- Ag2NOF7 (P1, No. 1): r2SCAN+rVV10 enthalpy of formation -1.02 eV/atom